Crystal & Case & Theory & Remark & Rh 3d XPS chemical shift vs. interstitial Rh (q = -1) [eV] \\
\hline
hexagonal gallium(III) nitride & Rh-on-Ga substitution (Rh$_{\mathrm{Ga}}$), charge +2, atom: Rh with 4 N at 1.92 to 1.95 Å, part of the defect & PBEsol ΔSCF on r²SCAN geometries & such values missed their lab check, which had only other elements; less sure, as charge may have moved towards the hole & 5.31 \\